1. gaseous RuBr4⁻, quartet, anion of: ruthenium tetrabromide: ωB97M-V//ωB97X-D3(BJ) (remark: a ground state's spin is unsure) relative electronic energy of the sextet (quartet = 0) 0.06 eV, electronic energy of the S = 1/2 state relative to the S = 3/2 state 0.24 eV
2. gaseous Nb(OEt)⁻, quartet, anion of: ethoxoniobium: PBE0-D3(BJ)//ωB97X-D3(BJ) relative electronic energy of the sextet (quartet = 0) 0.15 eV
3. gaseous Mn(allyl)2, name: bis(allyl)manganese: B2GP-PLYP-D3(BJ)//ωB97X-D3(BJ) (remark: a ground state's spin is unsure; spin-contaminated) relative electronic energy of the sextet (quartet = 0) 0.16 eV
4. gaseous Cr(acac)2⁻, quartet, anion of: bis(acetylacetonato)chromium: ωB97M-V//ωB97X-D3(BJ) (remark: spin-contaminated) relative electronic energy of the sextet (quartet = 0) 0.27 eV
5. gaseous OsI4⁻, quartet, anion of: osmium tetraiodide: ωB97M-V//ωB97X-D3(BJ) relative electronic energy of the sextet (quartet = 0) 0.20 eV, electronic energy of the S = 1/2 state relative to the S = 3/2 state 0.29 eV
6. gaseous MoCl(PMe3)2, name: chlorobis(trimethylphosphine)molybdenum: PBE0-D3(BJ)//ωB97X-D3(BJ) relative electronic energy of the sextet (quartet = 0) 0.23 eV, electronic energy of the S = 1/2 state relative to the S = 3/2 state 0.57 eV
7. gaseous RuCl2⁺, quartet, cation of: ruthenium dichloride: B2GP-PLYP-D3(BJ)//ωB97X-D3(BJ) relative electronic energy of the sextet (quartet = 0) 0.09 eV
8. gaseous MoCl2(NCMe)2⁻, quartet, anion of: bis(acetonitrile)dichloromolybdenum: PBE0-D3(BJ)//ωB97X-D3(BJ) (remark: a ground state's spin is unsure; the ion is at best metastable) relative electronic energy of the sextet (quartet = 0) 0.26 eV